N incorporated on the O sublattice (N$_{O}$) (site 2 of 2) in MgIn$_2$GeO$_6$ (R3) (1/24 substitution) was studied in HSE06, where its computed widest DOS gap near the Fermi level E$_F$ equals 2.532 eV, its computed HOMO-LUMO energy gap ΔE$_{HL}$ equals 2.532 eV, its total spin magnetic moment of the cell equals 1 μB and its maximum atom-resolved spin moment equals 0.682 μB.

Within r²SCAN, Au$_2$Zn$_3$(0 1 0) (Fdd2) (slab thickness = 13.2 Å) is found to have a surface energy of 0.96 J/m2.

Ta incorporated on the Nb sublattice (Ta$_{Nb}$) (4-fold site) in Nb$_3$S (C2) (1/24 substitution) was studied in HSE06, where its substitutional energy equals 0.35 eV.

KTlSe$_2$(1 0 0) (I4/mcm) (slab thickness = 12.0 Å) was studied in HSE06, where its surface energy equals 0.17 J/m2.

Within r²SCAN, Fr$_8$Pd$_4$SbAs$_3$ (Imm2) is found to have an average nearest-neighbor distance around Sb (CN = 2) of 2.614 Å.

Within HSE06, kesterite-type MgCu$_2$SnSe$_4$ is found to have a computed HOMO-LUMO energy gap ΔE$_{HL}$ of 1.096 eV.

A neutral Sc antisite on the Pt site (Sc$_{Pt}$) (5-fold site) in Sc$_2$Pt$_3$CuSi$_4$ (P$\bar{4}$m2) (supercell of 40 atoms) was studied in r²SCAN, where its average nearest-neighbor outward relaxation at the defect site equals 0.193 Å and its displacement d$_{max}$ of the most displaced host atom equals 0.579 Å.

Sc$_4$Ag$_2$InAl(10$\bar{1}$0) (R$\bar{3}$m) (slab thickness = 4.2 Å) was studied in r²SCAN, where its average nearest-neighbor distance ⟨d$_{NN}$⟩ equals 2.812 Å, its slab thickness between the outermost nuclei equals 3.136 Å and its smallest interatomic separation equals 2.681 Å.

RhTaO$_4$ (P2/c) was studied in r2SCAN+rVV10, where its volume per atom equals 10.9 Å3/atom.

Within PBEsol+DMFT, TaNb$_4$CN$_4$ (I4mm) is found to have a largest long-lived d-shell local moment in the paramagnetic state of 0.092 μB, a max. d-shell μ$_{inst}$ of 1.626 μB and an effective mass enhancement of 1.076.

A neutral Si vacancy defect (Vac$_{Si}$) in La$_4$Si$_3$ (I$\bar{4}$3d) (28-atom supercell, La-rich conditions) was studied in r²SCAN, where its energy of formation equals 0.45 eV.

Ag3SnSb (P21/m) was studied in vdW-DF2, where its DOS within ~0.4 eV of E$_F$ equals 0.454 states/eV per atom.

L12 USn$_3$(1 1 1) (slab thickness = 5.2 Å) was studied in LDA (remark: not the ground state), where its electron work function equals 4.27 eV.

A slab cut parallel to the (10$\bar{1}$0) plane of Mg$_6$MnGa$_2$ (ca. 14 Å thick, in the ordered crystal's own setting, outermost Ga sites occupied by In) was studied in LDA, where its electron work function equals 4.14 eV.

W$_3$SeS (Cmcm) was studied in r2SCAN+rVV10, where its volume per atom equals 17.4 Å3/atom.

RaMg$_2$S$_3$(0 1 0) (Immm) (slab thickness = 5.2 Å) was studied in PET-MAD-S 1.6 (machine-learned potential), where its surface energy equals 0.47 J/m2.

Hf$_4$TiZn$_5$(1 0 1) (P4/mmm) (slab thickness = 12.6 Å) was studied in PET-OMat-S+D3(BJ) (machine-learned potential), where its surface energy equals 2.29 J/m2.

La$_2$Ir$_6$Zn (P$\bar{3}$m1) was studied in vdW-DF-cx, where its DOS within ~0.4 eV of E$_F$ equals 0.894 states/eV per atom.

Within HSE06, Ba$_2$Ag$_3$Al$_4$Sn (P$\bar{4}$m2) is found to have a DOS within ~0.4 eV of E$_F$ of 0.461 states/eV per atom.

The (100) surface of FePtPdNi (I-4m2) (5.7 Å film) was studied in r²SCAN (remark: doubtful: it includes the strain energy of another functional's geometry), where its surface energy equals 2.11 J/m2.

YRe$_4$Si$_2$(0 0 1) (P4$_2$/mnm) (slab thickness = 10.3 Å) was studied in PBEsol, where its electron work function equals 4.65 eV.

Zn substituting for Cu (site 2 of 5) in SrZrCu10 (Pmmm) (1 in 20) was studied in MS-PBEl (remark: doubtful: it includes the strain energy of another functional's geometry), where its substitutional energy equals -0.29 eV.

Nb$_2$TiC$_3$ (C2/m) was studied in PBEsol, where its elastic Debye temperature θ$_D$ equals 827.5 K.

Within HISS, NbCo(0 0 1) (Pnma) (slab thickness = 7.5 Å) (remark: doubtful: it includes the strain energy of another functional's geometry) is found to have a surface energy of 2.74 J/m2.